{"compound": "MnAlBSnO₆", "space_group": "R3, rhombohedral", "method": "DFT (PBEsol)", "mean atomic volume [Å^3/atom]": 10.3}